Simulation summary

Formula  Space group  System  Theory  Remark  Result
SrCa$_2$GeS$_4$  P3$_1$  -  r²SCAN  -  bulk modulus 50 GPa
Cu$_2$PtAl(112) surface  I$\bar{4}$m2  sites: 1  RPA, on RPBE's structures  -  adsorption energy of H in the RPA -0.35 eV
Zn$_8$Al$_8$BiAs$_7$S$_8$(11$\bar{2}$3) surface  R3m  -  r²SCAN  -  surface energy 0.74 J/m2
Na$_{12}$B$_3$N$_7$  P1  -  r²SCAN  -  bulk modulus 39 GPa
VAsO$_4$  Cmcm  -  HSE  -  formation energy -1.92 eV/atom
Th2MoTc2CoSi4  Ibam  -  r²SCAN  the magnetic order is undecided  largest atomic moment 0.32 μB; magnetisation 0.08 T; size of the spin polarisation at Fermi level 32 %; lead of parallel spins over the best other order 1 meV per magnetic atom
Ti$_2$Ir$_3$Al  P$\bar{3}$m1  -  r²SCAN  -  net magnetic moment 0.29 μB/atom
NiCoO$_2$  R$\bar{3}$m  -  r2SCAN+U  -  bulk modulus 203 GPa
delafossite YCuO$_2$  R$\bar{3}$m  -  r2SCAN+U  -  shear modulus 36 GPa; Young's modulus 100 GPa
CsTi$_{15}$AlSn$_4$Bi$_4$  Amm2  -  r2SCAN+rVV10  -  formation energy -0.33 eV/atom
dicalcium aluminosilicate  P2$_1$  -  r2SCAN+U ΔSCF, scaled to measurement  -  estimated energy of Ce³⁺'s lowest 4f-5d absorption 3.45 eV
Hg$_5$(SO$_4$)S$_4$  P1  -  HSE  -  calculated least direct gap 2.59 eV